Computed values

tetragonal Ti2MoAu in P4/mmm, No. 123 was studied in RPA@r2SCAN, where its ΔEf equals -0.3 eV/atom. Within r2SCAN meta-GGA, tetragonal CsK2SbO4 in I-42m, No. 121 (under 5 GPa pressure) (remark: without LO-TO splitting) is found to have a highest Γ-point phonon frequency of 745 cm^-1.